Formula & Method & Remark & Result \\
\hline
NH* + O* → OH* + N* on Al3Sc (111), mixed Al–Sc terminated surface & rev-vdW-DF2 & - & N-H distance in the transition state (breaking bond) 1.39 Å; H-O distance in the transition state (forming bond) 1.19 Å; magnitude of the transition state's imaginary frequency (rigid slab) 1159 cm-1; net Bader charge on the adsorbate in the transition state -2.98 e; zero-point correction to the forward barrier -0.12 eV \\
NH2N(ads) → NHN(ads) + H(ads) on ε-TaN(10-11) (N termination) & rev-vdW-DF2 & - & N-H distance in the transition state (breaking bond) 1.32 Å; magnitude of the transition state's imaginary frequency (rigid slab) 1430 cm-1; net Bader charge on the adsorbate in the transition state -0.97 e; zero-point correction to the forward barrier -0.16 eV \\
the reaction Mo((CH3)3CN)2(NH2)* → Mo((CH3)3CN)2(NH)* + H* on Mo/N-terminated β-Mo2N(001) & rev-vdW-DF2 & the program warned about an electronic state & N-H distance in the transition state (breaking bond) 1.43 Å; magnitude of the transition state's imaginary frequency (rigid slab) 1300 cm-1; net Bader charge on the adsorbate in the transition state -1.19 e; zero-point correction to the forward barrier -0.23 eV \\
the reaction NH2* → NH* + H* on Si-terminated IrSi(011) (axes b < a < c) & rev-vdW-DF2 & - & N-H distance in the transition state (breaking bond) 1.54 Å; magnitude of the transition state's imaginary frequency (rigid slab) 1073 cm-1; net Bader charge on the adsorbate in the transition state -0.82 e; zero-point correction to the forward barrier -0.16 eV \\